Simulation summary

Task: estimate the DFT (LDA) result for Y2S2Se (space group Immm).
Answer: bulk modulus 58 GPa

Task: estimate the SevenNet-l3i5 (machine-learned potential) result for Sc<sub>4</sub>AuGa<sub>3</sub> (space group P4/mmm, #123).
Answer: bulk modulus 80 GPa

Q: What does DFT-PBEsol give for yttrium diselenide (space group P-1, #2)?
A: The bulk modulus is 63 GPa.

Q: What does PET-MAD-S 1.6 (machine-learned potential) give for MgYAu2Zn2 (space group P-3m1)?
A: The bulk modulus is 85 GPa.

Task: estimate the PET-OMAD-S (machine-learned potential) result for ordered Zn<sub>0.6</sub>Hg<sub>0.4</sub>Se<sub>0.4</sub>Te<sub>0.6</sub> (space group Cm, #8).
Answer: bulk modulus 49 GPa

Task: estimate the DFT-PBEsol result for VPdAu (space group I4mm, #107).
Answer: bulk modulus 200 GPa

Q: What does PET-MAD-S 1.6+D3(BJ) (machine-learned potential) give for ordered WSTe<sub>0.5</sub>Se<sub>0.5</sub> (space group Imm2, #44)?
A: The bulk modulus is 53 GPa.

Q: What does PET-OMat-S (machine-learned potential) give for CrPd<sub>4</sub> (space group I4/m, #87) (remark: not the ground state)?
A: The bulk modulus is 131 GPa.

Q: What does rVV10 give for ordered MoS<sub>0.5</sub>SeTe<sub>0.5</sub> (space group Cm, #8)?
A: The bulk modulus is 47 GPa.

Q: What does SevenNet-l3i5+D3(BJ) (machine-learned potential) give for In2SeS (space group P-6m2)?
A: The bulk modulus is 34 GPa.

Q: What does PET-OMAD-S (machine-learned potential) give for Tl<sub>3</sub>InTe<sub>2</sub> (space group Cm, #8)?
A: The bulk modulus is 22 GPa.

Q: What does DFT-PBEsol give for Y<sub>5</sub>Ir<sub>2</sub>O<sub>12</sub> (space group C2/m, #12)?
A: The bulk modulus is 161 GPa.